Calculated properties

RPBE on rescaled r2SCAN geometries run on cubic W in Im-3m, unsupported (110) film with a thickness of 0.67 nm, made, 3 layers of atoms, upper face decorated with ordered fluorine adatoms (7 nm⁻²), J ∥ [001], T = 300 K (remark: not checked against measurements) finished: ballistic-limit G/W (chemical potential shift Δμ = -0.2 eV) = 11.0 G₀/nm, ballistic-limit G/W (chemical potential shift Δμ = -0.1 eV) = 9.29 G₀/nm, ballistic-limit G/W (chemical potential shift Δμ = +0.1 eV) = 8.44 G₀/nm, ballistic-limit G/W (chemical potential shift Δμ = +0.2 eV) = 9.18 G₀/nm
spin-polarized r2SCAN+rVV10 on geometries relaxed without spin run on a shorted capacitor of polar (Pca21) Hf0.5Zr0.5O2 (001) between Ti-ended TiN(111) electrodes, 8 cation planes thick, ordered alloy, rock-salt TiN strained to fit the film, abrupt single-domain model, polarization counted from cubic fluorite, with 1 O added for each outermost cation at its top interface, at the top electrode (remark: the same calculation in r2SCAN+rVV10 missed its lab check; a band edge is near the Fermi level in r2SCAN+rVV10, so carriers may spill into the film; includes any change in the interface's bonding) finished: switching-induced shift of the electron injection barrier (P away from minus toward the electrode) = 1.18 eV
RPBE at r2SCAN's lattice run on HfZrO4 in Pc, interstitial H, polar orthorhombic phase, Hf and Zr in alternate (001) planes, charge +1, C1 symmetry finished: bond length r(H–O) in the defect centre = 0.980 Å, H···O distance from the defect H atom to the nearest acceptor it points toward = 1.968 Å
r2SCAN+rVV10 run on Si(100)-(2×1) surface made up of H–Si–Si–OH dimers with all OH groups on one side of the row, band of the Si-H stretch of SiH bonded to three Si (2 modes per cell) at the reacting site before the step O-H* + MoO2Cl2 → O-MoO2Cl* + HCl, 1.2 nm² supercell finished: d_avg of the bonds involved in the stretching mode = 1.494 Å, bond-projected interatomic force constant in Cartesian coordinates = 15.9 eV/Å²
PBEsol on HSE06 geometries run on monoclinic ZrO2 in P21/c, Cl on O's site next to a vacancy of O, charge -2, spin 1/2, on the O site with 4 Zr at a mean 2.21 Å and the O site with 3 Zr at a mean 2.09 Å, about C1 symmetry, nucleus: Zr with 6 O at 2.08 to 2.28 Å, 3.28 Å from the atom with the most spin (remark: not checked against measurements) finished: e²qQ/h (⁹¹Zr) = 17.8 MHz
r2SCAN+rVV10 run on SiH4/wurtzite ZnO(10-10) adsorption system, fluorinated surface with 11.9 fluorine atoms/nm², molecularly adsorbed at 0.75 per nm² (remark: not checked against measurements; the surface is metastable, as it has a lower form) finished: adsorption energy (negative if bound) = -0.37 eV
transition-state theory on optB88-vdW//r2SCAN+rVV10 run on clean (0001) surface of ruthenium, reaction C3H7O* → C3H6 + O* + H* at a full inhibitor layer of isopropanol (bound by iPrOH → C3H7O* + ½ H2; 3.8 per nm²), 1.57 nm² surface unit cell (remark: r2SCAN+rVV10 missed its lab check on layers' densities and losses; other bonds change too; the loss may only thin the layer; the product can fall back, so it assumes a further step that takes 1 s; the products may lie far above their lowest places; the saddle may be that of another motion; with estimated vibrations) finished: log10 of the site-normalised net rate (s⁻¹) at 150 °C, parallel reactions not considered = 1.8, log10 of the site-normalised net rate (s⁻¹) at 250 °C, parallel reactions not considered = 1.9, log10 of the site-normalised net rate (s⁻¹) at 350 °C, parallel reactions not considered = 1.5, log10 of the site-normalised net rate (s⁻¹) at 450 °C, parallel reactions not considered = 1.3
LAK on r2SCAN geometries run on amorphous In-Ga-Zn oxide (In:Ga:Zn = 1:3:2), Ga atom (bonded to 4 O at 1.81 to 1.89 Å), defect-free, quenched sample 5 (remark: such values missed their lab check; a learned potential made the glass) finished: ⁷¹Ga NMR quadrupolar coupling parameter C_Q = 21.0 MHz